First-principles data

crystal	system	functional	remark	result
the gas-phase abstraction Ru(C2H5)Cp(CO)2 + O → Ru(C2H4)Cp(CO)2 + OH	-	PBE0-D3(BJ)//ωB97X-D3(BJ)	the same calculation in ωB97M-V missed its lab check on transition metals' reaction enthalpies	ΔH of reaction at 298 K -55.2 kJ/mol
gaseous CHClBr	name: bromochloromethyl radical	binary-encounter-Bethe (BEB) theory on G0W0 levels//ωB97X-D3(BJ)	this method missed its lab check	σ_max (total electron-impact ionization) 9.99 Å²